First-principles data

When FeZrSi (space group P4/nmm, tetragonal) is calculated with HISS, the DOS near E$_F$ (about ±0.2 eV) is 0.299 states/eV per atom, the shear modulus (VRH average) is 105.6 GPa, the VRH-averaged elastic modulus E is 258.4 GPa, the elastic constant C$_{11}$ is 326.4 GPa, the elastic constant C$_{12}$ is 96.01 GPa and the elastic constant C$_{13}$ is 82.15 GPa. When WMg$_3$O$_6$ (space group R3, rhombohedral) is calculated with r²SCAN, the formation energy is -2.80 eV/atom. When MoNbSi$_2$C$_4$ (space group P3m1, trigonal) is calculated with HSE (remark: doubtful: it includes the strain energy of another functional's geometry), the formation energy is 0.13 eV/atom. When CS2 (space group Cmce) (-1.6% biaxial strain in the (001) plane) is calculated with HSE06+D3, the absorption edge at α = 10 μm⁻¹ is 4.339 eV, the reflectance (589 nm) is 11.38 %, the index of refraction at 589 nm is 2.018, the extinction coefficient κ (λ = 589 nm) is 0.000, the index of refraction at 193 nm is 0.058 and the extinction coefficient κ (λ = 193 nm) is 0.578. When Ni$_3$CrTe$_4$ (space group R3m, rhombohedral) (120° magnetic spiral) is calculated with HSE, the max. atomic spin moment m$_s$ is 2.888 Bohr magnetons. We ran GGA-PBEsol on TaGeNi12Ga2 (space group I4/mmm) and found that its formation energy is -0.35 eV/atom. When Al$_4$InP$_2$As$_3$ (space group Imm2, orthorhombic) (in the InGa$_4$P$_2$As$_3$ lattice) is calculated with r²SCAN, the harmonic average of the effective mass of holes over crystal directions is 0.386 mₑ. We ran GGA-PBEsol on Ir$_2$Co$_3$Si$_5$ (space group C2/m, monoclinic) and found that its DOS near E$_F$ (about ±0.2 eV) is 0.516 states/eV per atom. We ran PET-OMat-S (machine-learned potential) on Cu$_6$GdLaCa (space group P6$_3$/mmc, hexagonal) and found that its shear modulus (VRH average) is 19.05 GPa, its VRH-averaged elastic modulus E is 51.92 GPa, its highest Gamma-point phonon wavenumber of the calculated cell is 217.1 cm-1, its relative energy vs. P$\bar{6}$m2 ordering is -2.039 meV atom⁻¹, its Poisson's ratio (Voigt–Reuss–Hill average) is 0.363 and its aggregate compressional wave velocity V$_P$ is 3.635 km s⁻¹. When Mo$_3$W$_2$Ta$_4$ (space group P$\bar{3}$m1, trigonal) is calculated with WC (remark: doubtful: it includes the strain energy of another functional's geometry), the formation energy is -0.14 eV/atom. When VMo2S4Te2 (space group P3m1) (on the lattice of WMo2S4Te2) is calculated with rev-vdW-DF2, the magnetic moment is 0.07 μ_B/atom. We ran GGA-PBEsol on MnMoBr$_5$ (space group C2/c, monoclinic) and found that its formation energy is -0.64 eV/atom.